DFT results

The Mg–W complex (Mg_Hf–W_Hf) in monoclinic hafnium dioxide (charge -1, spin 1/2, about C1 symmetry, nucleus: Hf with 7 O at 2.04 to 2.24 Å, 3.48 Å from the atom with the most spin) was studied in HSE06 (remark: hardly checked against measurements for such a metal; the isotropic part lacks core polarization), where its ¹⁷⁷Hf principal hyperfine coupling constant (smallest in magnitude) equals 6.35 MHz, its intermediate-magnitude principal value of the ¹⁷⁷Hf hyperfine tensor equals 6.83 MHz and its principal component of A(¹⁷⁷Hf) with the largest absolute value equals 7.31 MHz.